Simulation summary

crystal, symmetry, case, method, theoretical energy gap Eg of the underlying band structure (overlap taken as negative) [eV]
BaGe2, Pnma, "temperature: 900, doping: 20", r2SCAN's bands with HSE06's correction to the gap (without spin-orbit coupling), 1.04